Calculated properties

r2SCAN+SOC predicts that a molybdenum substitutional on vanadium (Mo(V)) in intermetallic Nb2VRh [P4_2/mmc] (1 in 8) has an electronic DOS in a window of about ±0.4 eV centered on the Fermi energy of 0.955 states/eV per atom.
HSE06 predicts that a hafnium substitutional on titanium (Hf(Ti)) in titanium nickel germanide (TiNiGe) [P4/nmm] (1 in 8) has an electronic DOS in a window of about ±0.4 eV centered on the Fermi energy of 0.317 states/eV per atom.